formula	symmetry	method	electron occupation of the 2p subshell per fluorine atom	F 2p-band center vs. VBM (occupied states) [eV]
AuRbCsF6	Cm	r²SCAN	5.6	-3.16